Formula  System  Functional  Remark  Result
amorphous Si3N4 with 4.3 NH2 and 4.3 NH per nm²  reaction N-H* + MoO2Cl2 → N-MoO2Cl* + HCl at a full inhibitor layer of trichloro(propyl)silane (bound by Si(nPr)Cl3 + H* → SiC3H7Cl2* + HCl; 2.6 per nm²), 1.16 nm² cell, gas at 10 Pa  transition-state theory on optB88-vdW//r²SCAN+rVV10  not checked against measurements; from a constrained structure, not a true saddle; its edge-sharing tetrahedra may be unusually reactive; one patch of a glass that a learned potential made; the products lie above the transition state; the slab has a lower form; with estimated vibrations  Arrhenius activation energy of the reaction from the adsorbed state (400 °C) 1.06 eV; log10 of the rate constant of the reaction from the adsorbed state in s⁻¹ (400 °C) 4.5; log10 of the reaction probability per collision (400 °C) -8.0
TiN(111) + 1 ML O (next-layer N sites) + 1/3 ML H (on O)  reaction OH* + H2 → H* + H2O, 0.93 nm² periodic slab model  rev-vdW-DF2//r²SCAN+rVV10  r2SCAN+rVV10 missed its lab check on barriers  activation barrier (from the adsorbed state) 2.62 eV; transition-state energy (relative to the separated reactants) 2.54 eV
amorphous SiO2 with 4.1 OH per 100 Å² of surface  reaction O-H* + RuCp2 → O-Ru(C5H5)* + CpH (RuCp2 = bis(cyclopentadienyl)ruthenium) at a full inhibitor layer of acetic acid (bound by AcOH + OH* → C2H3O2* + H2O; 3.4 per nm²), lateral cell area 1.45 nm², under 10 Pa of gas  transition-state theory on optB88-vdW//r²SCAN+rVV10  not checked against measurements; an unconfirmed saddle; one patch of a glass that a learned potential made; the slab has a lower form; with estimated vibrations  Arrhenius activation energy of the reaction from the adsorbed state (250 °C) 3.10 eV; log10 of the rate constant of the reaction from the adsorbed state in s⁻¹ (250 °C) -18.3; log10 of the reverse rate constant in s⁻¹ (250 °C) 4.8; log10 of the reaction probability per collision (250 °C) -27.4
Langmuir–Hinshelwood step O* + NH3* → NH2* + OH* over silicon-terminated C49-TiSi2(021) (a < c < b cell)  -  r²SCAN+rVV10//rev-vdW-DF2  the same calculation in rev-vdW-DF2 missed its lab check  activation barrier from the separately adsorbed reactants 0.13 eV
a-InGaZnO4 (cooling rate 270 K/ps)  O atom (bonded to 1 In, 1 Ga and 2 Zn; 3.69 Å from the defect) at interstitial H (charge +1; as a hydroxyl; nearest metals Ga at 2.3 Å, Zn at 2.5 Å, Zn at 2.7 Å, In at 2.8 Å and In at 3.5 Å)  LAK on r²SCAN geometries  such values missed their lab check; a learned potential made the glass; includes a lasting rearrangement of the glass  quadrupole coupling C_Q of ¹⁷O 2.69 MHz
gas-phase reaction VCl3(NEt2) → VCl3 + NEt2  -  a collision-limit estimate on PBE0-D3(BJ)  not checked against measurements  log10 of an upper bound on the high-pressure rate constant in s⁻¹ (200 °C) -8.7; log10 of an upper bound on the high-pressure rate constant in s⁻¹ (300 °C) -3.8; log10 of an upper bound on the high-pressure rate constant in s⁻¹ (400 °C) -0.4
H interstitial near the interface of SiO2 and Si0.75Ge0.25(001) strained to Si  depth 3.9 Å in Si0.75Ge0.25 (interface 2), 2-fold Si coordination for q = +1, 1-fold for q = -1  hybrid DFT (HSE06)  one site in one model  net spin moment (charge state 0) 1 μB; length of the H atom's shortest bond, to Si (charge state 0) 1.601 Å; intrinsic atomic orbital (IAO) charge of the H atom (charge state 0) -0.11 e; largest Hirshfeld spin of one atom, on Si (charge state 0) 0.29 μB
a shorted capacitor of wurtzite GaN (0001) between Ru(0001) electrodes  8 cation planes thick, hcp Ru strained to fit the film, abrupt single-domain model  r²SCAN+rVV10  not checked against measurements  out-of-plane electric field in the film (negative if it opposes the polarization) 3.1 MV/cm
Pca2₁ Hf0.5Zr0.5O2 with 3.12% Cd on cation sites, compensated by vacancies on 1.56% of O sites  unstressed, one Zr16Hf15CdO63 SQS, uniform polarization inversion, polar → tetragonal → reversed polar  DFT (r2SCAN)  not checked against measurements  switching barrier 49.2 meV per formula unit; energy of the reversed state relative to the start, with the dopants left in place 12.1 meV per formula unit; spontaneous polarization (half the charge switched along c) 47.9 μC/cm²
P42/nmc tetragonal modification of HfO2  epitaxially strained to the (101) plane of the polar phase at -1% biaxial strain, in its own lowest-energy orientation  r²SCAN+rVV10  -  mean Born effective charge of Hf 5.28 e; mean Born effective charge of O -2.64 e
initially unpassivated platinum (111) surface with bromine adsorbed to an areal density of 5.0 atoms/nm²  in-plane supercell area: 0.80 nm2  r²SCAN+rVV10  from a provisional projection; r2SCAN+rVV10's magnetism here may be an artefact  mean ICOHP of the intact back bonds to Pt before the modification (surface Pt bonded to 1 Br of the added atoms) -1.08 eV; mean ICOHP of the intact back bonds to Pt after the modification (surface Pt bonded to 1 Br of the added atoms) -1.02 eV
reactant complex of the gas-phase abstraction Ru(C2H5)Cp(CO)2 + NH2 → Ru(C2H4)Cp(CO)2 + NH3  S = 1/2  ωB97X-D3(BJ)  -  entropy at 298 K and 1 bar relative to the separated reactants -104.3 J/(mol K); total Hirshfeld charge on the first reactant's atoms -0.03 e; net spin population on the first reactant's atoms 0.02
the gas-phase dissociative ionization e⁻ + Ge(OH)3 → Ge(OH)2⁺ + OH + 2 e⁻  -  B2GP-PLYP-D3(BJ)//ωB97X-D3(BJ)  not checked against measurements  thermochemical threshold energy at 0 K 11.75 eV
single substitutional Pt impurity in the surface plane of Mo(111)  -  rev-vdW-DF2  -  height of Pt above the clean surface's top atoms 0.04 Å; displacement of Pt from the lattice site 0.04 Å; distance from Pt to the nearest Mo 2.55 Å; Bader charge of Pt -0.97 e; largest displacement of a host atom 0.06 Å
bare alpha-Al2O3 (0001)  surface Al atom (bonded to 3 O, and to S of the adsorbate; 0.3 Å above the adsorbate-free surface's top heavy atom) beside intact adsorbed EtSH, surface concentration Γ = 0.73 nm⁻²  r²SCAN ΔSCF on r²SCAN+rVV10 geometries  its lab check passed, but had no case like this; its calibration, in a metal, may not carry over  core-level Al 2p3/2 binding energy (from the vacuum level of the adsorbate-free surface, calibrated to one measured line) 78.41 eV
hydrogenated amorphous silicon, with 10% H (modelled as H12Si108)  one CO2 molecule, at one cell's bottleneck, in a ring of 16 Si atoms, centred 1.52 Å from the nearest atom of the undisturbed glass, closest contact C to H 1.97 Å, at the transition state  r²SCAN+rVV10  a learned potential made the glass; for the intact gas, which may also react with the glass  Bader charge of the molecule -0.11 e; longest bond length in the molecule 1.172 Å; largest displacement of an atom of the glass 0.77 Å; strain energy of the glass 0.84 eV